1. amorphous 1:1:2 indium-gallium-zinc oxide, Ga atom (bonded to 4 O and 1 H; to 4 O without the defect; 1.78 Å from the defect) at an O vacancy with one H 3.1 Å away (charge -1; as H on metal; the missing O was bonded to 2 Ga and 1 Zn; the metals nearest to the vacant site are In at 1.8 Å, Zn at 2.1 Å, Ga at 2.7 Å, In at 3.0 Å and Ga at 3.1 Å): HSE06 on r²SCAN geometries (remark: such values missed their lab check; a learned potential made the glass; it may ionize in a larger cell; metals trap two of the electrons, and in HSE06 such forms are almost never as stable as charge +1) nuclear quadrupole coupling constant C_Q of ⁷¹Ga 23.1 MHz
2. amorphous Ga-Zn oxide (Ga:Zn = 5:1), Ga atom (bonded to 4 O; 2.63 Å from the defect) at an O vacancy (charge +2; the missing O was bonded to 3 Ga; nearest metals Ga at 1.9 Å, Ga at 2.6 Å, Ga at 2.8 Å, Ga at 3.0 Å and Ga at 3.0 Å): DFT-r2SCAN (remark: such values missed their lab check; a learned potential made the glass; includes a lasting rearrangement of the glass) nuclear quadrupole coupling constant C_Q of ⁷¹Ga 24.7 MHz, quadrupolar asymmetry parameter η_Q 0.63
3. amorphous In-Ga-O with In:Ga = 1:5, Ga atom (bonded to 5 O; 2.87 Å from the defect) at interstitial H (charge +1; as a hydroxyl; nearest metals Ga at 2.4 Å, In at 2.6 Å, Ga at 2.7 Å, Ga at 2.9 Å and Ga at 3.0 Å): LAK on r²SCAN geometries (remark: such values missed their lab check; a learned potential made the glass) nuclear quadrupole coupling constant C_Q of ⁷¹Ga 16.9 MHz
4. amorphous Ga-Zn oxide (Ga:Zn = 1:1), Ga atom (bonded to 4 O; 3.55 Å from the defect) at interstitial H (charge -1; as H on metal; nearest metals Zn at 1.6 Å, Zn at 1.7 Å, Ga at 3.2 Å, Ga at 3.2 Å and Ga at 3.5 Å): DFT-r2SCAN (remark: such values missed their lab check; a learned potential made the glass; usually not the lowest form at this charge; includes a lasting rearrangement of the glass) nuclear quadrupole coupling constant C_Q of ⁷¹Ga -11.4 MHz, quadrupolar asymmetry parameter η_Q 0.58
5. amorphous In-Ga-Zn oxide (In:Ga:Zn = 1:4:1), Ga atom (bonded to 4 O; 4.00 Å from the defect) at an O vacancy holding one H (charge +1; as H on metal; the missing O was bonded to 1 In, 1 Ga and 2 Zn; nearest metals Zn at 1.9 Å, Zn at 1.9 Å, In at 2.2 Å, Ga at 2.5 Å and Ga at 3.6 Å): HSE06 on r²SCAN geometries (remark: such values missed their lab check; a learned potential made the glass) nuclear quadrupole coupling constant C_Q of ⁷¹Ga 8.1 MHz
6. amorphous In-Ga-Zn oxide (In:Ga:Zn = 3:1:1), Ga atom (bonded to 5 O at 1.88 to 2.16 Å), defect-free, quenched sample 5: DFT-r2SCAN (remark: such values missed their lab check; a learned potential made the glass) nuclear quadrupole coupling constant C_Q of ⁷¹Ga 11.1 MHz, quadrupolar asymmetry parameter η_Q 0.53
7. amorphous 2:3:1 indium-gallium-zinc oxide, Ga atom (bonded to 4 O; 3.25 Å from the defect) at an O vacancy with one H 6.0 Å away (charge -1; as H on metal; the missing O was bonded to 1 In and 2 Ga; the metals nearest to the vacant site are In at 2.0 Å, Zn at 2.3 Å, Ga at 2.5 Å, Ga at 3.0 Å and In at 3.1 Å): HSE06 on r²SCAN geometries (remark: such values missed their lab check; a learned potential made the glass; it may ionize in a larger cell; metals trap two of the electrons, and in HSE06 such forms are almost never as stable as charge +1) nuclear quadrupole coupling constant C_Q of ⁷¹Ga -14.4 MHz
8. amorphous Ga-Zn-O with Ga:Zn = 2:1, Ga atom (bonded to 4 O; 3.14 Å from the defect) at interstitial H (charge -1; as H on metal; nearest metals Ga at 1.6 Å, Ga at 2.5 Å, Zn at 2.6 Å, Ga at 2.9 Å and Ga at 3.1 Å): HSE06 on r²SCAN geometries (remark: such values missed their lab check; a learned potential made the glass; usually not the lowest form at this charge) nuclear quadrupole coupling constant C_Q of ⁷¹Ga 12.2 MHz
9. amorphous In-Ga-O with In:Ga = 1:1, Ga atom (bonded to 4 O at 1.84 to 1.94 Å), defect-free, quenched sample 7: HSE06 on r²SCAN geometries (remark: such values missed their lab check; a learned potential made the glass; the sign means little, as η is near 1) nuclear quadrupole coupling constant C_Q of ⁷¹Ga 22.8 MHz
10. amorphous 1:3:6 indium-gallium-zinc oxide, Ga atom (bonded to 4 O at 1.85 to 1.92 Å), defect-free, quenched sample 6: HSE06 on r²SCAN geometries (remark: such values missed their lab check; a learned potential made the glass) nuclear quadrupole coupling constant C_Q of ⁷¹Ga 22.6 MHz
11. amorphous In-Ga-Zn oxide (In:Ga:Zn = 1:2:1), Ga atom (bonded to 4 O; 3.76 Å from the defect) at interstitial H (charge -1; as a hydroxyl; nearest metals Zn at 2.5 Å, Zn at 2.5 Å, Ga at 2.6 Å, Ga at 2.6 Å and Ga at 2.9 Å): DFT-r2SCAN (remark: such values missed their lab check; a learned potential made the glass; metals trap two of the electrons, and in HSE06 such forms are almost never as stable as charge +1; includes a lasting rearrangement of the glass) nuclear quadrupole coupling constant C_Q of ⁷¹Ga 13.9 MHz, quadrupolar asymmetry parameter η_Q 0.86
12. amorphous Ga-Zn-O with Ga:Zn = 1:5, Ga atom (bonded to 4 O; 3.88 Å from the defect) at interstitial H (charge -1; as a hydroxyl; nearest metals Zn at 2.5 Å, Zn at 2.5 Å, Zn at 3.3 Å, Zn at 3.4 Å and Zn at 3.6 Å): LAK on r²SCAN geometries (remark: such values missed their lab check; a learned potential made the glass; it may ionize in a larger cell; metals trap two of the electrons, and in HSE06 such forms are almost never as stable as charge +1; the sign means little, as η is near 1) nuclear quadrupole coupling constant C_Q of ⁷¹Ga -12.5 MHz
13. low-density amorphous structure of InGaZnO4 at 5.24 grams per cubic centimetre, Ga atom (bonded to 4 O; 3.77 Å from the defect) at an O vacancy with one H 2.1 Å away (charge -1; as H on metal; the missing O was bonded to 2 Ga and 1 Zn; the metals nearest to the vacant site are Ga at 1.4 Å, Ga at 1.4 Å, Zn at 1.9 Å, Ga at 3.8 Å and In at 3.8 Å): DFT-r2SCAN (remark: such values missed their lab check; a learned potential made the glass; metals trap two of the electrons, and in HSE06 such forms are almost never as stable as charge +1) nuclear quadrupole coupling constant C_Q of ⁷¹Ga -15.3 MHz, quadrupolar asymmetry parameter η_Q 0.40
14. non-crystalline Ga2O3, Ga atom (bonded to 5 O; 3.56 Å from the defect) at an O vacancy holding one H (charge -1; as H on metal; the missing O was bonded to 3 Ga; nearest metals Ga at 1.6 Å, Ga at 1.9 Å, Ga at 2.1 Å, Ga at 3.2 Å and Ga at 3.4 Å): DFT-r2SCAN (remark: such values missed their lab check; a learned potential made the glass; metals trap two of the electrons) nuclear quadrupole coupling constant C_Q of ⁷¹Ga 9.3 MHz, quadrupolar asymmetry parameter η_Q 0.76
15. amorphous Ga-Zn oxide (Ga:Zn = 1:2), Ga atom (with a share of the trapped electrons; neighbours O at 1.86, 1.93 and 2.00 Å; nearest metal Zn at 2.60 Å; 1.72 Å from the defect) at an O vacancy (charge 0; the missing O was bonded to 1 Ga and 3 Zn; nearest metals Zn at 1.5 Å, Ga at 1.7 Å, Zn at 2.2 Å, Zn at 2.2 Å and Zn at 3.3 Å): HSE06 on r²SCAN geometries (remark: such values missed their lab check; a learned potential made the glass) nuclear quadrupole coupling constant C_Q of ⁷¹Ga 23.5 MHz, quadrupolar asymmetry parameter η_Q 0.41
16. amorphous 3:2:1 indium-gallium-zinc oxide, Ga atom (bonded to 5 O; 3.97 Å from the defect) at interstitial H (charge +1; as a hydroxyl; nearest metals Ga at 2.4 Å, In at 2.5 Å, In at 2.8 Å, In at 2.9 Å and In at 3.0 Å): DFT-r2SCAN (remark: such values missed their lab check; a learned potential made the glass) nuclear quadrupole coupling constant C_Q of ⁷¹Ga 15.6 MHz, quadrupolar asymmetry parameter η_Q 0.15